Formula & Symmetry & Case & Theory & Remark & Result \\
\hline
CoSi & P213 & interstitial O & r²SCAN & it's magnetic in only some functionals & ΔV$_{rel}$, 216-site supercell 12.9 Å³; separation between the defect atom and its nearest Si neighbour 1.69 Å; Bader charge on the O point-defect atom -1.63 e \\
hexagonal elemental ruthenium & P6$_3$/mmc & H$_{i}$ migration, at the highest saddle for diffusion in three dimensions, H next to 3 Ru & r²SCAN & rough, from a coarse k-mesh & relaxation volume 3.5 Å³ \\